First-principles data

Compound, Case, Method, Remark, Result
"Si0.5Ge0.5(100)-(2×1), with one H on each dimer atom, after replacing 4.9 H per nm² by F", "reaction H(surface) + 1/2 F2(g) → F(surface) + 1/2 H2(g), 1.23 nm² cell", rev-vdW-DF2//r2SCAN+rVV10, "r2SCAN+rVV10 missed its lab check on metals; a rebuilt layer, which a real surface needn't reach; one random arrangement of the alloy", mean energy of reaction for building up this coverage from zero -3.61 eV
"originally adsorbate-free Si(100) with buckled dimer rows in p(2×2) order, with 6.8 Cl nm⁻² added by adsorption", "reaction Cl(g) → Cl(surface), lateral cell area of 1.18 nm²", HSE06//r2SCAN+rVV10, r2SCAN+rVV10 missed its lab check on metals, mean energy of reaction for building up this coverage from zero -3.97 eV
rearranged configuration of a-SiO2 with free surface OH after HF adsorption at 0.7 molecules/nm², "reaction HF(g) → HF(surface, split or whole), lateral cell area of 1.45 nm²", r2SCAN+rVV10, "not checked against measurements; a rebuilt layer, which a real surface needn't reach; its edge-sharing tetrahedra may be unusually reactive; one patch of a glass that a learned potential made", mean energy of reaction for building up this coverage from zero -2.35 eV
"AlN(10-10), with one NH2 on each top Al and one H on each top N, after replacing 4.3 NH2 per nm² by F", "reaction NH2(surface) + HF(g) → F(surface) + NH3(g), lateral cell area of 0.93 nm²", HSE06//r2SCAN+rVV10, not checked against measurements, "mean energy of reaction for building up this coverage from zero -1.38 eV; avg. reaction energy, initial coverage 2.2 nm⁻², final coverage as stated -1.28 eV"
"initially bare anatase TiO2(101), after replacing 0.9 O per nm² by S", "reaction O(surface) + 1/2 S2(g) → S(surface) + 1/2 O2(g), lateral cell area of 1.16 nm²", HSE06//r2SCAN+rVV10, not checked against measurements, mean energy of reaction for building up this coverage from zero 1.90 eV
(10-10)-oriented β-phase Si3N4 with 3 F in place of each of 4.5 N atoms per nm² of its originally bare surface, "reaction N(surface) + 3/2 F2(g) → 3 F(surface) + 1/2 N2(g), lateral cell area of 1.32 nm²", HSE06//r2SCAN+rVV10, "not checked against measurements; a rebuilt layer, which a real surface needn't reach", mean energy of reaction for building up this coverage from zero -13.27 eV
"initially bare cubic TaN(100), after adsorbing 1.3 Cl per nm²", "reaction Cl(g) → Cl(surface), 0.77 nm² cell", rev-vdW-DF2//r2SCAN+rVV10, not checked against measurements; the starting surface has a lower form, mean energy of reaction for building up this coverage from zero -4.24 eV
"Ni(100) surface carrying 8.3 adsorbed hydrogen atoms per nm², with no termination before adsorption", "reaction 1/2 H2(g) → H(surface), lateral cell area of 0.96 nm²", RPBE//r2SCAN+rVV10, r2SCAN+rVV10 missed its lab check; its electronic state is in doubt, "mean energy of reaction for building up this coverage from zero -0.37 eV; avg. reaction energy, initial coverage 4.2 nm⁻², final coverage as stated -0.30 eV"
"Mo(100) surface carrying 15.2 adsorbed chlorine atoms per nm², with no termination before adsorption", "reaction Cl(g) → Cl(surface), lateral cell area of 0.79 nm²", RPBE//r2SCAN+rVV10, "r2SCAN+rVV10 missed its lab check; a rebuilt layer, which a real surface needn't reach; r2SCAN+rVV10's magnetism here may be an artefact", mean energy of reaction for building up this coverage from zero -3.01 eV
"initially bare Ge(100), with buckled dimers (p(2×2)), after adsorbing 1.6 O per nm²", "reaction O(g) → O(surface), 1.28 nm² cell", HSE06//r2SCAN+rVV10, "r2SCAN+rVV10 missed its lab check on metals; a rebuilt layer, which a real surface needn't reach", mean energy of reaction for building up this coverage from zero -5.07 eV
"hydroxylated wurtzite-structure ZnO(0001) with 5.6 bridging OH per nm², following replacement of 1.8 OH per nm² with Cl", "reaction OH(surface) + HCl(g) → Cl(surface) + H2O(g), lateral cell area of 1.08 nm²", RPBE//r2SCAN+rVV10, "not checked against measurements; a rebuilt layer, which a real surface needn't reach; the polar slab has an unscreened field", "mean energy of reaction for building up this coverage from zero -1.08 eV; avg. reaction energy, initial coverage 0.9 nm⁻², final coverage as stated -1.04 eV"
"Al(111) surface carrying 1.2 adsorbed sulfur atoms per nm², with no termination before adsorption", "reaction H2S(g) → S(surface) + H2(g), lateral cell area of 0.83 nm²", rev-vdW-DF2//r2SCAN+rVV10, r2SCAN+rVV10 missed its lab check, mean energy of reaction for building up this coverage from zero -1.84 eV